- PbS$_{2}$ (P6$_{3}$mc): HSE06+D3 computed band gap 0.69 eV
- Hf$_{5}$Rb$_{4}$O$_{12}$ (P$\bar{3}$m1): HSE computed band gap 5.22 eV